Computed values

* Hg2CsF8 in #71: r²SCAN E_form -1.55 eV/atom
* FeYTeO6 in #163: r²SCAN+U rigidity modulus 74.4 GPa, tensile modulus 193 GPa, Poisson coefficient 0.29, ρ 5.46 g cm⁻³, modulus of hydrostatic compression 151 GPa, universal anisotropic index 0.53